Computed values

- α-In₂Se₃-type monolayer of GaInSSe₂ with Se-Ga-S-In-Se stacking from the bottom, coherent reversal path at constant lattice, polar (tetrahedral site at bottom) form: DFT-r2SCAN (remark: not checked against measurements; just the reversed form's energy, as that has little or no well) polarisation switching barrier measured from the polar form 606.25 meV per 5-atom cell, polarisation back-switching barrier from the reversed form 0.00 meV per 5-atom cell
- Al₂O₃ (monolayer, structure type α-In₂Se₃), fixed-lattice homogeneous switching: DFT-r2SCAN (remark: not checked against measurements) uniform polarization reversal barrier 108.42 meV per 5-atom cell